r²SCAN run on Mn3FeB2C2 (Pm, no. 6) (remark: doubtful: two programs disagree under PBEsol) finished: energy of mixing from Mn3FeB4 and Mn3FeC4 in the Pm structure = 47.60 meV/atom